formula	space group	case	method	remark	Fermi contact term for ⁶⁹Ga [MHz]	anisotropic part (A∥ − a_iso)/2 of the ⁶⁹Ga hyperfine interaction [MHz]
gallium nitride	-	Fe_Ga-As_N complex, charge +2, spin 5/2, about Cs symmetry, nucleus: Ga with 4 N at 1.93 to 1.96 Å, 3.29 Å from the atom with the most spin, mean of 2 alike	PBEsol on HSE06 geometries	a state with opposed spins is lower; not HSE06's ground state; not a gapped ground state in this method; the isotropic part lacks core polarization	9.99	1.33
beta-gallium oxide	C2/m	Li_Ga-Be_Ga complex, charge 0, spin 1/2, on the Ga site with 4 O at a mean 1.84 Å and the Ga site with 4 O at a mean 1.84 Å, about C1 symmetry, nucleus: Ga with 4 O at 1.82 to 1.86 Å, 3.14 Å from the atom with the most spin	HSE06	the isotropic part lacks core polarization	-41.0	0.67
gallium arsenide	-	Hᵢ-Sn_Ga complex, charge +1, spin 1/2, about C3v symmetry, nucleus: Ga with 4 As at 2.44 to 2.48 Å and 1 H at 2.74 Å, 4.1 Å from the atom with the most spin, mean of 3 alike	HSE06	this charge is never the stable one; the isotropic part lacks core polarization	67.0	3.18